LiV4TlC42S8 (P3), double counting: fixed, bands: pbesol, kelvin: 600 / PBEsol+DMFT at 600 K with a fixed double counting, paramagnetic / paramagnetic DMFT band gap: 0.0 eV / DMFT mass renormalization: 1.78 / coefficient of the T-linear electronic heat capacity per formula unit in DMFT: 65.1 mJ/(mol K²) / maximum persistent local magnetic moment along one axis in the paramagnetic state (DMFT): 0.73 μ_B / highest DMFT-calculated instantaneous local moment along the quantization axis: 1.91 μ_B
hexagonal V₃Se₄ (P6₃/m), double counting: fixed, bands: r2scan, kelvin: 600 / r²SCAN+DMFT at 600 K with a fixed double counting, paramagnetic / paramagnetic DMFT band gap: 0.0 eV / maximum persistent local magnetic moment along one axis in the paramagnetic state (DMFT): 1.92 μ_B / highest DMFT-calculated instantaneous local moment along the quantization axis: 2.45 μ_B
tetragonal Mn₅B₃ (I4/mcm), u: 5.4, j: 0.7, double counting: fixed, bands: r2scan, kelvin: 600 / r²SCAN+DMFT at 600 K with U = 5.4 eV, J = 0.7 eV and a fixed double counting, paramagnetic / paramagnetic DMFT band gap: 0.0 eV / maximum persistent local magnetic moment along one axis in the paramagnetic state (DMFT): 0.70 μ_B / highest DMFT-calculated instantaneous local moment along the quantization axis: 2.01 μ_B
orthorhombic NiCoRuO₄ (Imma), double counting: fixed, bands: pbesol, kelvin: 600 / PBEsol+DMFT at 600 K with a fixed double counting, paramagnetic / paramagnetic DMFT band gap: 0.2 eV / maximum persistent local magnetic moment along one axis in the paramagnetic state (DMFT): 2.77 μ_B / highest DMFT-calculated instantaneous local moment along the quantization axis: 2.81 μ_B